Computed values

We ran vdW-DF2 on B2 IrLu in #221 and found that its cell parameter a is 3.446 angstrom. In the lab, IrLu (Pm-3m) shows a = 3.33 Å (CsCl type).
We ran PBE on Ca$_4$LaO$_{10}$B$_3$ in #8 and found that its elastic stiffness constant C$_{33}$ is 148 GPa, its elastic stiffness constant C$_{44}$ is 31.9 GPa and its elastic stiffness constant C$_{66}$ is 40.4 GPa.
When Ru$_4$PrP$_{12}$ in #204 is calculated with RPBE, the volume per atom is 15.9 Å^3/atom.
When BaLa2In2Se7 in Pbam is calculated with BEEF-vdW, the calculated E$_g$ (direct) is 0.82 eV.
When VOCl in #59 is calculated with PBE, the enthalpy of formation is -1.81 eV atom⁻¹. In experiments on it, the formation enthalpy is -138.4 kcal/mol (298 K).
We ran r2SCAN+D3 on diopside (CaMgSi2O6) in C2/c and found that its static ε$_r$ is 7.9. When CaMgSi2O6 (C2/c) is measured, the static permittivity is 8.3 (monoclinic C2/c, ceramic, at 8-12 GHz, corrected for porosity).
We ran G₀W₀@HSE06 on Na3MoO4Cl in P4/nmm (on the r2SCAN structure) and found that its calculated E$_g$ (direct) is 7.87 eV.
When Ta4AlC3 in P63/mmc is calculated with r2SCAN+D3, the enthalpy of formation is -0.67 eV atom⁻¹.
We ran HSE06+D3 on L12 Rh$_3$Zr in #221 and found that its elastic stiffness constant C$_{33}$ is 416 GPa, its elastic stiffness constant C$_{44}$ is 188 GPa and its elastic stiffness constant C$_{66}$ is 188 GPa.
We ran r2SCAN0 on C40 TaSi$_2$ and found that its cell parameter a is 4.751 angstrom and its cell length c is 6.538 angstrom. In experiments on it, a = 4.773, c = 6.552 Å (CrSi2 type).
We ran PBE0 on InSmBa$_2$Te$_5$ in #36 (remark: 4f levels left out) and found that its calculated E$_g$ (direct) is 2.04 eV.
We ran SCAN on fcc Pb and found that its compression modulus is 46 GPa. Experimentally, it has a bulk modulus of 41 GPa (approximate).